[DFT-PBEsol] Ca1 Co1 Sb2, (101)-oriented film, about 8 Å thick (on the ordered crystal's own axes), with P for the outermost Sb: WF = 4.17 eV
[DFT-PBEsol] ordered InP0.6As0.4 (11-20) surface (space group R-3m), 3.9 Å film: WF = 4.67 eV
[MGGAC] Ca1 Ge1 Pt1 Si2 (100) surface (space group I4mm), 12.8 Å film: WF = 4.20 eV
[vdW-DF3-opt2] Au4 Cu1 Ga1 (100) surface (space group Cmmm), 8.3 Å film (remark: doubtful): WF = 5.10 eV
[DFT-PBEsol] Ir2 Pt1 Sc4 (10-11) surface (space group R-3m), 3.8 Å film: WF = 2.55 eV
[r²SCAN+SOC] Cu1 Pd3 Pt2 (101) surface (space group P4/mmm), 10.7 Å film: WF = 4.90 eV
[hybrid DFT (HSE06)] Ge1 Pd1 Y2 (010) surface (space group Amm2), 5.8 Å film: WF = 3.65 eV
[DFT (r2SCAN)] Np (100) surface (space group P4/nmm), 4.6 Å film: WF = 3.47 eV
[BLYP] Au1 Hf1 Pd2 (110) surface (space group P4/mmm), 9.7 Å film: WF = 4.20 eV
[DFT-PBEsol] Ba2 Mn1 Se6 Ti1, (10-10)-oriented film, about 12 Å thick, with S for the outermost Se: WF = 4.04 eV
[DFT (LDA)] Cu1 Te2 Ti6 (10-10) surface (space group P-62m), 6.1 Å film: WF = 3.68 eV
[DFT (r2SCAN)] Co1 Ir1 La1 O6 (11-20) surface (space group P312), 7.6 Å film (remark: doubtful: the run may have ended in a false, metastable or unconverged electronic or spin state): WF = 5.81 eV
[DFT (r2SCAN)] D022-TiNi3 (100) surface, 5.3 Å film: WF = 4.36 eV
[BLYP] Co1 Ni2, (0001)-oriented film, about 12 Å thick ({111} on the underlying cubic axes): WF = 4.46 eV
[DFT-PBEsol] Mo2C (space group Pnnm), (001) surface, 10.5 Å film: WF = 4.42 eV [expt.: Mo2C (phase not stated): work function = 4.74 eV]
[r²SCAN+rVV10] Al4 Cu5 (110) surface (space group I4/mmm), 22.2 Å film: WF = 4.58 eV